Simulation summary

At the r2SCAN level, a neutral vacancy on the nickel sublattice (next to 8 Mg and 6 Ni) in Ni4ScMg3 [#123] (periodic cell with 32 atoms) (remark: doubtful: the average over energy may be far from the value at the Fermi level itself, and can even change the other way) shows a D(E) averaged from about 0.4 eV below to about 0.4 eV above E_F of 0.522 states/eV per atom.

According to TM, Sc substituting for Y in hcp Y [P63/mmc] (1 in 36) has a D(E) averaged from about 0.4 eV below to about 0.4 eV above E_F of 1.699 states/eV per atom.

According to MGGAC, AlLu3N [#221] has a D(E) averaged from about 0.4 eV below to about 0.4 eV above E_F of 0.361 states/eV per atom.

According to LDA, Ga2Ag4LaCa5 [#107] (large pair separation) has a D(E) averaged from about 0.4 eV below to about 0.4 eV above E_F of 0.670 states/eV per atom.

At the r2SCAN level, PdCu15Sr16 [#187] shows a D(E) averaged from about 0.4 eV below to about 0.4 eV above E_F of 0.551 states/eV per atom.

According to r2SCAN+rVV10, a neutral vacancy on the molybdenum sublattice in MoTaS3Se [#164] (periodic cell with 36 atoms) has a D(E) averaged from about 0.4 eV below to about 0.4 eV above E_F of 0.359 states/eV per atom.

According to PBEsol, neutral interstitial carbon in Mo8W2Nb [#12] (periodic cell with 33 atoms) has a D(E) averaged from about 0.4 eV below to about 0.4 eV above E_F of 0.600 states/eV per atom.

At the r2SCAN level, a neutral vacancy on the silicon sublattice (site 1 of 5) in GeSi8C3 [#25] (periodic cell with 24 atoms) shows a D(E) averaged from about 0.4 eV below to about 0.4 eV above E_F of 0.181 states/eV per atom.

At the HSE06 level, Pb substituting for Sn (next to 10 Nb and 2 Ta) in Ta2Nb10Sn3As [Pmmm] (1 in 6) shows a D(E) averaged from about 0.4 eV below to about 0.4 eV above E_F of 0.743 states/eV per atom.

At the r2SCAN+rVV10 level, Al substituting for Mo in Mo2Ga2C [P63/mmc] (25% Al) shows a D(E) averaged from about 0.4 eV below to about 0.4 eV above E_F of 0.353 states/eV per atom.

At the WC level, a selenium-for-oxygen substitution in rutile vanadium dioxide [#136] (with 25% selenium) shows a D(E) averaged from about 0.4 eV below to about 0.4 eV above E_F of 0.539 states/eV per atom, a DOS spin polarization near E_F of 75.24 %, a M_tot per cell of 2.001 μB and a largest single-site spin moment (m_max) of 1.123 μB.

At the PBEsol level, Rh6ScAs4 [#187] shows a D(E) averaged from about 0.4 eV below to about 0.4 eV above E_F of 0.531 states/eV per atom.

According to HSE06, a mercury-for-gallium substitution in GaZn3Ni3 [#166] (1-in-4 replacement) has a D(E) averaged from about 0.4 eV below to about 0.4 eV above E_F of 0.297 states/eV per atom.

At the TPSS level, CaF2-type cobalt disilicide shows a D(E) averaged from about 0.4 eV below to about 0.4 eV above E_F of 0.364 states/eV per atom.

According to LDA, a phosphorus-for-germanium substitution (site 2 of 5) in Sn2Ge5 [#2] (1-in-20 replacement) has a D(E) averaged from about 0.4 eV below to about 0.4 eV above E_F of 0.150 states/eV per atom.

At the M11-L level, C54 titanium disilicide [#70] shows a D(E) averaged from about 0.4 eV below to about 0.4 eV above E_F of 0.361 states/eV per atom.